DFT results

## Cu2HgSnS2Se2 [C2]
PBEsol results
E<sub>form</sub>: -0.30 eV atom⁻¹

## Hg<sub>2</sub>Mg<sub>2</sub>STe<sub>2</sub>Se [Amm2, orthorhombic]
PET-OMat-S (machine-learned potential) results
E<sub>form</sub>: -0.60 eV atom⁻¹

## MgNbCuNi [F-43m]
r2SCAN results
E<sub>form</sub>: -0.04 eV atom⁻¹

## Al<sub>4</sub>GaP<sub>3</sub>Se<sub>3</sub> [Pmm2, orthorhombic]
LDA results
remark: doubtful: it includes the strain energy of another functional's geometry
E<sub>form</sub>: -0.67 eV atom⁻¹

## KAu<sub>2</sub>SbSe<sub>4</sub> [I-42m, tetragonal]
HSE06 results
remark: doubtful: it includes the strain energy of another functional's geometry
E<sub>form</sub>: -0.24 eV atom⁻¹

## Ti<sub>4</sub>Zr<sub>4</sub>BiSb<sub>3</sub> [Amm2, orthorhombic]
SOGGA results
E<sub>form</sub>: -0.46 eV atom⁻¹

## HfSnPtS<sub>6</sub> [P3m1, trigonal]
LDA results
remark: doubtful: it includes the strain energy of another functional's geometry
E<sub>form</sub>: -0.91 eV atom⁻¹

## NbWAl [Imma, orthorhombic]
LDA results
remark: doubtful: it includes the strain energy of another functional's geometry
E<sub>form</sub>: -0.07 eV atom⁻¹

## BeAg2SiSe4 [I-4]
PET-OMat-S (machine-learned potential) results
E<sub>form</sub>: -0.40 eV atom⁻¹

## Ti<sub>2</sub>TaSn [Ama2, orthorhombic]
PBEsol results
E<sub>form</sub>: -0.26 eV atom⁻¹

## BaSrAgAuO<sub>4</sub> [P-1, triclinic]
SevenNet-l3i5 (machine-learned potential) results
E<sub>form</sub>: -1.44 eV atom⁻¹

## SrCuBiS<sub>3</sub> [Cmcm, orthorhombic]
MACE-MPA-0 (machine-learned potential) results
E<sub>form</sub>: -0.90 eV atom⁻¹

## SbAsSSe<sub>2</sub> [C2/m, monoclinic]
rev-vdW-DF2 results
E<sub>form</sub>: -0.22 eV atom⁻¹

## MgGaAlSeS2Te [P1]
HSE06 results
E<sub>form</sub>: -1.00 eV atom⁻¹

## HgGa<sub>4</sub>P<sub>4</sub>S [R3m, rhombohedral]
HSE06 results
E<sub>form</sub>: -0.47 eV atom⁻¹

## Hf<sub>3</sub>ZrPd<sub>6</sub>Ag<sub>2</sub> [I4mm, tetragonal]
SevenNet-0 (machine-learned potential) results
E<sub>form</sub>: -0.63 eV atom⁻¹

## ScAsS [P4/nmm, tetragonal]
PET-OMat-S (machine-learned potential) results
E<sub>form</sub>: -1.34 eV atom⁻¹

## Hf<sub>4</sub>CoAl [I422, tetragonal]
PET-OMat-S (machine-learned potential) results
E<sub>form</sub>: -0.19 eV atom⁻¹

## CaZn<sub>2</sub>GaAl [I-4m2, tetragonal]
PBEsol results
E<sub>form</sub>: -0.33 eV atom⁻¹

## In<sub>6</sub>Al<sub>2</sub>O [Fm-3m, cubic]
TM results
E<sub>form</sub>: -0.04 eV atom⁻¹

## K<sub>2</sub>GaBC<sub>2</sub> [C2/m, monoclinic]
LDA results
remark: doubtful: it includes the strain energy of another functional's geometry
E<sub>form</sub>: 0.41 eV atom⁻¹

## CrVO4-type InPO4 [Cmcm]
r2SCAN results
E<sub>form</sub>: -2.20 eV atom⁻¹

## Mg<sub>3</sub>IrAu<sub>2</sub> [P4/mmm, tetragonal]
PBEsol results
E<sub>form</sub>: -0.48 eV atom⁻¹

## CaZnAl [F-43m, cubic]
WC results
E<sub>form</sub>: -0.10 eV atom⁻¹